{"formula": "the aqueous cleavage of the Si-N bond of Si(OH)3-NHSiH3 (a cluster model of silicon nitride) by water (helped by HF)", "case": "3 further explicit waters, etchant at 1 mol/L, associative path", "xc": "r2SCAN-D4/SMD//B3LYP-D4", "remark": "this method missed its lab check; ωB97M-V's Si-N barriers are far below those from measured etch rates", "activation free energy at 25 °C (largest rise from the reactants or any earlier minimum, on or off the pathway) [kJ/mol]": 54.2, "base-10 logarithm of the per-bond Eyring rate in s⁻¹ at 25 °C and an etchant concentration of 1 mol L⁻¹": 3.3}
{"formula": "Si-N bond breaking by HF(aq) in a cluster model of polysilazane or H-rich silicon nitride (SiH2(NH2)-NHSiH3)", "case": "3 added explicit waters, c(etchant) = 1 mol/L, along the associative path", "xc": "PBE0-D3(BJ)/SMD//B3LYP-D4", "remark": "this method missed its lab check; probably overstates the barrier, as another protonated group would leave first; ωB97M-V's Si-N barriers are far below those from measured etch rates", "free energy of activation ΔG_act (25 °C, max. rise from reactants or any prior minimum) [kJ/mol]": 56.0, "base-10 logarithm of the per-bond Eyring rate in s⁻¹ at 25 °C and an etchant concentration of 1 mol L⁻¹": 3.0}
{"formula": "Si-N bond scission by aqueous HF in Si(NH2)2F-NHSiH3 (a model cluster for Si3N4)", "case": "4 added explicit waters, c(etchant) = 1 mol/L, along the associative path", "xc": "LC-ωPBE-D3(BJ)/SMD//B3LYP-D4", "remark": "this method missed its lab check; probably overstates the barrier, as another protonated group would leave first; ωB97M-V's Si-N barriers are far below those from measured etch rates", "free energy of activation ΔG_act (25 °C, max. rise from reactants or any prior minimum) [kJ/mol]": 57.0, "base-10 logarithm of the per-bond Eyring rate in s⁻¹ at 25 °C and an etchant concentration of 1 mol L⁻¹": 2.8}
{"formula": "reaction in water of the HF2⁻ anion with the silicon nitride model compound Si(OH)3-N(SiH3)2 to break the Si–N bond", "case": "3 added explicit waters, c(etchant) = 1 mol/L, along the associative path", "xc": "PBE0-D3(BJ)/SMD//B3LYP-D4", "remark": "this method missed its lab check; ωB97M-V's Si-N barriers are far below those from measured etch rates", "free energy of activation ΔG_act (25 °C, max. rise from reactants or any prior minimum) [kJ/mol]": 65.4, "base-10 logarithm of the per-bond Eyring rate in s⁻¹ at 25 °C and an etchant concentration of 1 mol L⁻¹": 1.3}
{"formula": "Ge(OH)3-NH2 + HF reaction in water (Ge–N cleavage, cluster model of an oxidized Ge nitride surface)", "case": "3 added explicit waters, c(etchant) = 1 mol/L, along the associative path", "xc": "PBE0-D3(BJ)/SMD//B3LYP-D4", "remark": "this method missed its lab check; a structure keeps a stray imaginary mode", "free energy of activation ΔG_act (25 °C, max. rise from reactants or any prior minimum) [kJ/mol]": 36.4, "base-10 logarithm of the per-bond Eyring rate in s⁻¹ at 25 °C and an etchant concentration of 1 mol L⁻¹": 6.4}
{"formula": "reaction of HF2⁻(aq) with the low-k SiOCH model cluster Si(OH)2F-CH3 that cleaves the Si–C bond", "case": "3 extra explicit H2O, [etchant] = 1 M, associative alternative to the lowest pathway found", "xc": "PBE0-D3(BJ)/SMD//B3LYP-D4", "remark": "this method missed its lab check", "free energy of activation ΔG_act (25 °C, max. rise from reactants or any prior minimum) [kJ/mol]": 146.0}
{"formula": "reaction in water of the HF2⁻ anion with the silicon nitride model compound Si(NHSiH3)2(NH2)-NH2 to break the Si–N bond", "case": "3 added explicit waters, c(etchant) = 1 mol/L, along the associative path", "xc": "ωB97M-V/C-PCM//B3LYP-D4", "remark": "this method missed its lab check; ωB97M-V's Si-N barriers are far below those from measured etch rates", "free energy of activation ΔG_act (25 °C, max. rise from reactants or any prior minimum) [kJ/mol]": 52.3, "base-10 logarithm of the per-bond Eyring rate in s⁻¹ at 25 °C and an etchant concentration of 1 mol L⁻¹": 3.6}
{"formula": "HF attack on a Si(OSiH3)F2-OSiH3 cluster representing SiO2 with Si–O bond rupture in aqueous medium", "case": "3 added explicit waters, c(etchant) = 1 mol/L, along the associative path", "xc": "LC-ωPBE-D3(BJ)/SMD//B3LYP-D4", "remark": "this method missed its lab check", "free energy of activation ΔG_act (25 °C, max. rise from reactants or any prior minimum) [kJ/mol]": 49.0, "base-10 logarithm of the per-bond Eyring rate in s⁻¹ at 25 °C and an etchant concentration of 1 mol L⁻¹": 4.2}
{"formula": "aqueous Si(OSiH3)3–F + H2O reaction (Si–F cleavage assisted by HF, cluster model of fluorinated SiO2)", "case": "3 extra explicit H2O, [etchant] = 1 M, associative alternative to the lowest pathway found", "xc": "r2SCAN-D4/SMD//B3LYP-D4", "remark": "this method missed its lab check", "free energy of activation ΔG_act (25 °C, max. rise from reactants or any prior minimum) [kJ/mol]": 77.2}
{"formula": "the aqueous oxidation of the Si-H bond of Si(GeH3)2(SiH3)-H (a cluster model of SiGe) by peracetic acid", "case": "3 further explicit waters, etchant at 1 mol/L, one-step oxidation", "xc": "r2SCAN-D4/SMD//B3LYP-D4", "remark": "this method missed its lab check; B3LYP-D4 and ωB97M-V disagree, so the saddle may be misplaced", "free energy of activation ΔG_act (25 °C, max. rise from reactants or any prior minimum) [kJ/mol]": 73.8, "base-10 logarithm of the per-bond Eyring rate in s⁻¹ at 25 °C and an etchant concentration of 1 mol L⁻¹": -0.1}
{"formula": "the aqueous cleavage of the Ge-H bond of GeH(GeH3)2-H (a cluster model of germanium) by water", "case": "2 further explicit waters, in pure water, direct path with no adduct", "xc": "PBE0-D3(BJ)/SMD//B3LYP-D4", "remark": "this method missed its lab check; ωB97M-V's barriers for Ge and SiGe are far above those from measured etch rates", "free energy of activation ΔG_act (25 °C, max. rise from reactants or any prior minimum) [kJ/mol]": 209.8, "log10 of the reaction rate per bond in 1/s from the Eyring equation for pure water at 25 °C": -24.0}
{"formula": "aqueous Ge-Si scission with F⁻ as the etching species (GeF3-SiH3 cluster for SiGe)", "case": "3 added explicit waters, c(etchant) = 1 mol/L, along the associative path", "xc": "DLPNO-CCSD(T)/CBS//B3LYP-D4 plus ωB97M-V/SMD solvation", "remark": "this method missed its lab check; ωB97M-V's barriers for Ge and SiGe are far above those from measured etch rates", "free energy of activation ΔG_act (25 °C, max. rise from reactants or any prior minimum) [kJ/mol]": 177.2, "base-10 logarithm of the per-bond Eyring rate in s⁻¹ at 25 °C and an etchant concentration of 1 mol L⁻¹": -18.3}
{"formula": "aqueous Si–H oxidation of Si(OH)3-H with H2O2 as the oxidant", "case": "3 additional explicit waters, etchant concentration 1 mol L⁻¹, via a stepwise oxidation mechanism, not the lowest route located", "xc": "LC-ωPBE-D3(BJ)/SMD//B3LYP-D4", "remark": "this method missed its lab check", "free energy of activation ΔG_act (25 °C, max. rise from reactants or any prior minimum) [kJ/mol]": 153.8}
{"formula": "Si-H bond cleavage in Si(OSiH3)(SiH3)2-H (cluster model of Si native oxide) by aqueous OH⁻", "case": "3 added explicit waters, c(etchant) = 1 mol/L, along the associative path", "xc": "ωB97M-V/C-PCM//B3LYP-D4", "remark": "this method missed its lab check; rough, as its top isn't a saddle", "free energy of activation ΔG_act (25 °C, max. rise from reactants or any prior minimum) [kJ/mol]": 43.1, "base-10 logarithm of the per-bond Eyring rate in s⁻¹ at 25 °C and an etchant concentration of 1 mol L⁻¹": 5.2}
{"formula": "the aqueous cleavage of the Si-O bond of Si(OSiH3)(OH)2-OSiH3 (a cluster model of SiO2) by F⁻ with NH4⁺", "case": "3 further explicit waters, etchant at 1 mol/L, its parts already together, associative path", "xc": "r2SCAN-D4/SMD//B3LYP-D4", "remark": "this method missed its lab check", "free energy of activation ΔG_act (25 °C, max. rise from reactants or any prior minimum) [kJ/mol]": 57.6, "decadic logarithm of the Eyring–Polanyi rate per bond in s⁻¹ at 25 °C with the pre-formed etchant complex at 1 mol dm⁻³": 2.7}
{"formula": "HF attack on a Si(OH)F2-OSi(OH)3 cluster representing SiO2 with Si–O bond rupture in aqueous medium", "case": "3 added explicit waters, c(etchant) = 1 mol/L, along the associative path", "xc": "r2SCAN-D4/SMD//B3LYP-D4", "remark": "this method missed its lab check", "free energy of activation ΔG_act (25 °C, max. rise from reactants or any prior minimum) [kJ/mol]": 26.1, "base-10 logarithm of the per-bond Eyring rate in s⁻¹ at 25 °C and an etchant concentration of 1 mol L⁻¹": 8.2}